Calculated properties

bare AlN(10-10) surface, N atom (in C2H6N; bonded to 2 C, and to Al of the surface) of the adsorbed product of the step Ti(NMe2)4 → Ti(NMe2)3* + NMe2*, adsorbate coverage of 1.08 per nm² by HSE06 ΔSCF on r2SCAN+rVV10 geometries (remark: not checked against measurements; the product may have lower forms) => shift in nitrogen 1s binding energy from that of nitrogen bonded to 2 C and Ti in gaseous tetrakis(dimethylamino)titanium -0.40 eV
Ru(0001), with a full layer of H in fcc hollows, N atom (in C12H33HfN4, which has no bond to the surface; bonded to 2 C and Hf; one of 3 alike) of reacted Hf(NEtMe)4 (turned into C12H33HfN4 (with H from the slab, with no bond to the surface)), coverage 0.63 per nm² by PBEsol ΔSCF on r2SCAN+rVV10 geometries (remark: not checked against measurements; other products may be lower; the hole is probably overscreened in this small cell) => core-level N 1s binding-energy shift (relative to N bonded to 2 C and Hf in gaseous Hf(NEtMe)4, after adding the adsorbate-free surface's work function) 1.11 eV
hydroxylated α-Al2O3(0001), with 15.3 bridging OH per nm², N atom (in a molecule with no bond to the surface; bonded to C and W; one of 2 alike) of intact adsorbed W(NtBu)2(NMe2)2, coverage 0.73 per nm² by PBEsol ΔSCF on r2SCAN+rVV10 geometries (remark: not checked against measurements) => core-level N 1s binding-energy shift (relative to N bonded to C and W in gaseous W(NtBu)2(NMe2)2) -0.66 eV
Si3N4/Al0.25Ga0.75N stack with interfaces on the polar Al0.25Ga0.75N faces, N atom (bonded to 1 N at 1.52 Å, 2 Si at 1.90 to 1.92 Å and 1 Ga at 2.13 Å; 0.0 Å from the defect's centre; 1.4 Å into the amorphous Si3N4 from the interface at the metal face (0001) of Al0.25Ga0.75N) at an N dangling bond (backed by two Si and one Ga) (charge +1; 1.4 Å into the amorphous Si3N4 from the interface at the metal face (0001) of Al0.25Ga0.75N) in a stack by PBEsol ΔSCF on HSE06 geometries (remark: atoms' shifts narrowly missed their lab check; one small model of the interface; includes this model's interface dipole) => shift in the nitrogen 1s core-electron binding energy from its mean inside the pristine Al0.25Ga0.75N 2.49 eV, initial-state N 1s CLS vs. the mean line of the defect-free Al0.25Ga0.75N interior 2.37 eV, N 1s final-state shift vs. the average peak position in the interior of the pristine Al0.25Ga0.75N 0.12 eV